DFT results

HSE predicts that a Si dangling bond with two Si back bonds and one O back bond near the Si(001)/HfSiO4 interface after H addition (depth 0.7 Å in the Si, upper (001) face against HfSiO4, interface 1) (remark: one site in one model; a lower structure may be missing; this method missed its lab check) has a BE w.r.t. interstitial H at 7.9 Å into Si (BE > 0 if bound, E_F = E_VBM of Si) of 1.78 eV, an energy released on capture of an interstitial H atom from 7.9 Å inside the Si with the Fermi level midway between the VBM and CBM of Si of 2.71 eV and an E_b (relative to H_i at 7.9 Å depth in Si, E_F = E_C of Si, positive if bound) of 2.51 eV.